CaAgAl4 [Cmcm] | r²SCAN | unscreened Drude plasma energy 4.48 eV | smallest principal value of unscreened ħω_p 3.36 eV | lowest plasmon excitation energy 13.49 eV | plasmonic quality factor −ε1/ε2 at 633 nm 0.27 | solar-weighted absorptance of an optically thick sample 32 % | T_vis of a 10 nm film 14 %
tetragonal MgTa2Ru3 [P4/mmm] | r²SCAN | unscreened Drude plasma energy 2.50 eV | smallest principal value of unscreened ħω_p 1.23 eV | lowest plasmon excitation energy 16.79 eV | solar-weighted absorptance of an optically thick sample 46 % | T_vis of a 10 nm film 15 % | width of the energy range where the principal components of Re ε differ in sign 0.00 eV
monoclinic ZrAg9 [C2/m] | r²SCAN | unscreened Drude plasma energy 4.19 eV | smallest principal value of unscreened ħω_p 3.68 eV | lowest plasmon excitation energy 8.64 eV | plasmonic quality factor −ε1/ε2 at 633 nm 0.31 | solar-weighted absorptance of an optically thick sample 35 % | T_vis of a 10 nm film 20 %
orthorhombic Ca2Ag4Zn5 [Fmmm] | r²SCAN | unscreened Drude plasma energy 5.28 eV | smallest principal value of unscreened ħω_p 5.02 eV | lowest plasmon excitation energy 9.02 eV | plasmonic quality factor −ε1/ε2 at 633 nm 0.87 | solar-weighted absorptance of an optically thick sample 27 % | T_vis of a 10 nm film 32 %
hexagonal IrSn [P6/mmm] | r²SCAN | unscreened Drude plasma energy 5.64 eV | smallest principal value of unscreened ħω_p 2.59 eV | lowest plasmon excitation energy 13.79 eV | solar-weighted absorptance of an optically thick sample 45 % | T_vis of a 10 nm film 26 % | width of the energy range where the principal components of Re ε differ in sign 1.28 eV
orthorhombic Pd6Ag5Ga [Immm] | r²SCAN | unscreened Drude plasma energy 5.45 eV | smallest principal value of unscreened ħω_p 5.34 eV | plasmonic quality factor −ε1/ε2 at 633 nm 0.44 | solar-weighted absorptance of an optically thick sample 36 % | T_vis of a 10 nm film 28 % | width of the energy range where the principal components of Re ε differ in sign 0.00 eV
PdAuZn [Cm] | r²SCAN | unscreened Drude plasma energy 6.54 eV | smallest principal value of unscreened ħω_p 4.62 eV | plasmonic quality factor −ε1/ε2 at 633 nm 0.44 | solar-weighted absorptance of an optically thick sample 33 % | T_vis of a 10 nm film 30 % | width of the energy range where the principal components of Re ε differ in sign 0.00 eV
Y2Pt5Ga [I4mm] | r²SCAN | unscreened Drude plasma energy 3.36 eV | lowest plasmon excitation energy 12.68 eV | plasmonic quality factor −ε1/ε2 at 633 nm 0.00 | solar-weighted absorptance of an optically thick sample 40 % | T_vis of a 10 nm film 16 % | width of the energy range where the principal components of Re ε differ in sign 0.00 eV